Relaxed structures from a DFT study of these cases:
- perovskite SrHfO3 with 4 Sn for Hf in 8 formula units; one quasi-random cell, stress-free
- perovskite SrSnO3; stress-free

They can include metastable forms, forms that only their symmetry keeps from distorting, and reference structures, such as a clean host or a free molecule. Many lattices were held, and may come from another functional. Learned potentials proposed many of the starting structures, and made any amorphous part.

A crystal, started in the perovskite structure (HfSnSr2O6), relaxed in PBEsol with the lattice free:
{"group": "P-1", "cell": {"a": 8.105, "b": 8.118, "c": 8.121, "alpha": 89.67, "beta": 89.91, "gamma": 89.91}, "sites": [["Hf", "1d", 0.5, 0, 0], ["Hf", "1f", 0.5, 0, 0.5], ["Hf", "1g", 0, 0.5, 0.5], ["Hf", "1h", 0.5, 0.5, 0.5], ["O", "2i", 0.0375, 0.5314, 0.2489], ["O", "2i", 0.0387, 0.2497, 0.0356], ["O", "2i", 0.0398, 0.7503, 0.5308], ["O", "2i", 0.0409, 0.0355, 0.7501], ["O", "2i", 0.2491, 0.9594, 0.028], ["O", "2i", 0.2492, 0.029, 0.4562], ["O", "2i", 0.2496, 0.5276, 0.9524], ["O", "2i", 0.2498, 0.4551, 0.5258], ["O", "2i", 0.4612, 0.7499, 0.5345], ["O", "2i", 0.4624, 0.5352, 0.2492], ["O", "2i", 0.4645, 0.0349, 0.7501], ["O", "2i", 0.4655, 0.2505, 0.0352], ["Sn", "1a", 0, 0, 0], ["Sn", "1b", 0, 0, 0.5], ["Sn", "1c", 0, 0.5, 0], ["Sn", "1e", 0.5, 0.5, 0], ["Sr", "2i", 0.2478, 0.7624, 0.2671], ["Sr", "2i", 0.2481, 0.7694, 0.7614], ["Sr", "2i", 0.2505, 0.268, 0.26], ["Sr", "2i", 0.2507, 0.2628, 0.7689]]}

A crystal, started in the perovskite structure (HfSnSr2O6), relaxed in r2SCAN+rVV10 with the lattice free:
{"group": "P-1", "cell": {"a": 8.106, "b": 8.116, "c": 8.118, "alpha": 89.86, "beta": 89.94, "gamma": 89.94}, "sites": [["Hf", "1d", 0.5, 0, 0], ["Hf", "1f", 0.5, 0, 0.5], ["Hf", "1g", 0, 0.5, 0.5], ["Hf", "1h", 0.5, 0.5, 0.5], ["O", "2i", 0.0347, 0.2498, 0.0319], ["O", "2i", 0.0348, 0.5287, 0.2485], ["O", "2i", 0.0377, 0.0319, 0.7503], ["O", "2i", 0.038, 0.7509, 0.5282], ["O", "2i", 0.2486, 0.9639, 0.0276], ["O", "2i", 0.2487, 0.0291, 0.4597], ["O", "2i", 0.2495, 0.5261, 0.9577], ["O", "2i", 0.2498, 0.4575, 0.5253], ["O", "2i", 0.4625, 0.75, 0.5333], ["O", "2i", 0.465, 0.5337, 0.2487], ["O", "2i", 0.4664, 0.0338, 0.7502], ["O", "2i", 0.4686, 0.251, 0.0338], ["Sn", "1a", 0, 0, 0], ["Sn", "1b", 0, 0, 0.5], ["Sn", "1c", 0, 0.5, 0], ["Sn", "1e", 0.5, 0.5, 0], ["Sr", "2i", 0.2477, 0.7608, 0.2638], ["Sr", "2i", 0.2479, 0.7661, 0.7607], ["Sr", "2i", 0.2498, 0.2652, 0.2579], ["Sr", "2i", 0.2499, 0.2608, 0.7664]]}

A crystal, started in the perovskite structure (HfSnSr2O6), relaxed in LDA with the lattice free:
{"group": "P-1", "cell": {"a": 8.031, "b": 8.046, "c": 8.05, "alpha": 89.64, "beta": 89.92, "gamma": 89.92}, "sites": [["Hf", "1d", 0.5, 0, 0], ["Hf", "1f", 0.5, 0, 0.5], ["Hf", "1g", 0, 0.5, 0.5], ["Hf", "1h", 0.5, 0.5, 0.5], ["O", "2i", 0.0383, 0.5319, 0.2487], ["O", "2i", 0.039, 0.2497, 0.036], ["O", "2i", 0.0416, 0.7505, 0.5312], ["O", "2i", 0.0416, 0.0359, 0.7501], ["O", "2i", 0.2489, 0.9588, 0.0286], ["O", "2i", 0.249, 0.0301, 0.4551], ["O", "2i", 0.2496, 0.5276, 0.9518], ["O", "2i", 0.2498, 0.4527, 0.5261], ["O", "2i", 0.4592, 0.7499, 0.5359], ["O", "2i", 0.4616, 0.5364, 0.249], ["O", "2i", 0.4634, 0.0366, 0.75], ["O", "2i", 0.4652, 0.2506, 0.0366], ["Sn", "1a", 0, 0, 0], ["Sn", "1b", 0, 0, 0.5], ["Sn", "1c", 0, 0.5, 0], ["Sn", "1e", 0.5, 0.5, 0], ["Sr", "2i", 0.2478, 0.7631, 0.2682], ["Sr", "2i", 0.248, 0.7704, 0.7624], ["Sr", "2i", 0.2504, 0.2691, 0.2604], ["Sr", "2i", 0.2506, 0.2632, 0.7699]]}
